PBEsol run on Ga1 S1, sheet, under an in-plane biaxial strain of -3% finished: vertical distance between the top and bottom atoms = 4.704 Å, longest Ga–X distance (X = first-shell neighbor) = 2.431 Å
PBE run on CaH4ZnO4, sheet, +0.5% biaxial strain in its plane finished: vertical distance between the top and bottom atoms = 4.107 Å, minimum first-shell distance around H = 0.968 Å, longest H–X distance (X = first-shell neighbor) = 0.970 Å